Simulation summary

tetragonal TbMn2Ge2 [I4/mmm] / DFT (r2SCAN) / average Tb Bader charge 1.59 e / average Mn Bader charge 0.40 e / average Ge Bader charge -1.20 e
orthorhombic BaAg2In3 [Cmcm] / DFT (r2SCAN) / average Ba Bader charge 1.23 e / average Ag Bader charge -0.42 e / average In Bader charge -0.13 e
monoclinic Cd3Se2S [Cc] / r2SCAN+rVV10 / average Cd Bader charge 0.85 e / average Se Bader charge -0.82 e / average S Bader charge -0.93 e
orthorhombic YO(NO3) [Aem2] / r2SCAN+rVV10 / average Y Bader charge 2.26 e / average N Bader charge 0.92 e / average O Bader charge -0.79 e
orthorhombic BaCu2Ge2O7 [Pnma] / r2SCAN+U / average Ba Bader charge 1.69 e / average Cu Bader charge 1.19 e / average Ge Bader charge 2.44 e / average O Bader charge -1.28 e
ScHf4Se8 [R-3m] / DFT (r2SCAN) / average Sc Bader charge 1.70 e / average Hf Bader charge 1.95 e / average Se Bader charge -1.19 e
monoclinic Sn(NH2)2F2 [C2/m] / r2SCAN+rVV10 / average Sn Bader charge 2.48 e / average N Bader charge -1.38 e / average H Bader charge 0.46 e / average F Bader charge -0.79 e
SrSi7P10 [P1] / DFT (r2SCAN) / average Sr Bader charge 1.58 e / average Si Bader charge 2.07 e / average P Bader charge -1.60 e
monoclinic Eu2YbCoC4 [C2/m] / DFT (r2SCAN) / average Eu Bader charge 1.39 e / average Yb Bader charge 1.39 e / average Co Bader charge -0.31 e / average C Bader charge -0.97 e
monoclinic InTi5Se2S6 [C2/m] / DFT (r2SCAN) / average In Bader charge 0.74 e / average Ti Bader charge 1.67 e / average Se Bader charge -0.98 e / average S Bader charge -1.19 e
orthorhombic Y3Sc [Cmcm] / DFT (r2SCAN) / average Y Bader charge 0.22 e / average Sc Bader charge -0.46 e
orthorhombic EuAl2Ge [Pnma] / DFT (r2SCAN) / average Eu Bader charge 1.24 e / average Al Bader charge 0.50 e / average Ge Bader charge -2.24 e
tetragonal MnPt15Cu4 [P4/mmm] / DFT (r2SCAN) / average Mn Bader charge 1.14 e / average Pt Bader charge -0.21 e / average Cu Bader charge 0.51 e
rhombohedral La6Ru2RhAu [R3] / DFT (r2SCAN) / average La Bader charge 1.12 e / average Ru Bader charge -1.76 e / average Rh Bader charge -1.73 e / average Au Bader charge -1.50 e
C14H12N2O8 [P-1] / r2SCAN+rVV10 / average C Bader charge 0.64 e / average H Bader charge 0.31 e / average O Bader charge -1.25 e / average N Bader charge -1.38 e
hexagonal LaCuAgZn3 [P-6m2] / DFT (r2SCAN) / average La Bader charge 1.44 e / average Cu Bader charge -0.38 e / average Ag Bader charge -0.58 e / average Zn Bader charge -0.16 e
orthorhombic Ti5AgZn6 [Immm] / DFT (r2SCAN) / average Ti Bader charge 1.02 e / average Ag Bader charge -0.59 e / average Zn Bader charge -0.75 e
Mg2Pd3Cu2 [C2/m] / DFT (r2SCAN) / average Mg Bader charge 1.59 e / average Pd Bader charge -0.98 e / average Cu Bader charge -0.13 e
tetragonal AuGa8 [I4/mmm] / DFT (r2SCAN) / average Au Bader charge -0.77 e / average Ga Bader charge 0.10 e
monoclinic PbNb5Se8 [C2/m] / DFT (r2SCAN) / average Pb Bader charge 0.79 e / average Nb Bader charge 1.33 e / average Se Bader charge -0.93 e
tetragonal SrNiRhAs2 [I-4m2] / DFT (r2SCAN) / average Sr Bader charge 1.44 e / average Ni Bader charge 0.06 e / average Rh Bader charge -0.39 e / average As Bader charge -0.55 e
monoclinic Rb3Tl2I5 [C2/m] / r2SCAN+rVV10 / average Rb Bader charge 0.82 e / average Tl Bader charge 0.60 e / average I Bader charge -0.73 e
Rb2MgSe2 [Ibam] / r2SCAN+rVV10 / average Rb Bader charge 0.79 e / average Mg Bader charge 1.63 e / average Se Bader charge -1.61 e
demicheleite-(Cl) (BiSCl) / r2SCAN+rVV10 / average Bi Bader charge 1.48 e / average S Bader charge -0.81 e / average Cl Bader charge -0.67 e